compound & symmetry & system & functional & remark & top optical phonon [cm⁻¹] \\
\hline
SrCa$_{3}$Zn$_{6}$Ga$_{2}$ & R3m, rhombohedral & - & PET-OMat-S (machine-learned potential) & without LO-TO splitting & 188 \\
TiS$_{2}$ & P6$_{3}$mc, hexagonal & +2.4% biaxial strain in the (0001) plane, other dimensions held & r2SCAN+D3(BJ) & without LO-TO splitting & 379 \\